DFT results

Crystal & Symmetry & Theory & Result \\
\hline
Cu2SrGeSe4 & No. 40 & r²SCAN & gap slope with pressure 20.6 meV/GPa; computed gap slope with log volume -0.94 eV; computed least direct gap slope with log volume -0.62 eV; hydrostatic bulk modulus 45.8 GPa \\
Ag2MgBa & No. 59 & r²SCAN & states at the Fermi level 0.54 per eV per atom \\
KV2SbO8 & C2/m & r²SCAN & electron density of states mass 9.2 m_e; effective density of conduction states at 300 K 7e+20 per cm³; distance to the next conduction band 0.59 eV; hole mass 3.0 m_e; hole density of states mass 5.1 m_e; effective density of valence states at 300 K 2.9e+20 per cm³ \\
Al4Pt3NiSr2 & No. 115 & r²SCAN & formation energy -0.90 eV per atom \\
rhombohedral AlPrO3 & - & r²SCAN & quadrupole coupling size (O) 1.30 MHz; highest NQR line (O) 0.377 MHz \\
Ta2NiRuSn2 & I-42d & r²SCAN & gap slope with pressure -3.5 meV/GPa; computed gap slope with log volume 0.60 eV; computed least direct gap slope with log volume 0.73 eV; hydrostatic bulk modulus 173 GPa \\
SnLi5As3 & No. 15 & r²SCAN & sunlight absorbed by an opaque piece 70 %; daylight through a 10 nm film 55 %; width of hyperbolic range 0.00 eV; mean interband ε2 from 800 to 2500 nm 8.0 \\
As2O2Cl6 & P21/c & r²SCAN+rVV10 & hole mass (along b) 9.6 m_e; hole mass (at 3° from c) 14 m_e; hole mass (at 3° from the normal to the bc plane) 18 m_e \\
MnRb3Cs3Cl8 & No. 166 & r²SCAN+U+rVV10 shifted to the HSE06 gap & onset of direct absorption at 1 per μm 5.64 eV; computed onset above band gap 0.89 eV; onset of direct absorption at 10 per μm 6.80 eV; direct absorption at 589 nm 0.00 per μm; efficiency of an ideal solar cell 0.5 μm thick by direct absorption 0.0 % \\
MgSc3N & No. 6 & r²SCAN & net magnetic moment 0.08 μB per atom \\
Rh3PtGa4 & I4/mmm & r²SCAN & interband ε2 (0.5 eV) 30; interband ε2 (0.75 eV) 20; interband ε2 (1 eV) 18; interband ε2 (1.25 eV) 18; interband ε2 (1.5 eV) 14; interband ε2 (2 eV) 13 \\
La2NiAgZn & P21/m & r²SCAN & interband ε2 (3 eV) 11; interband ε2 (5 eV) 5.3 \\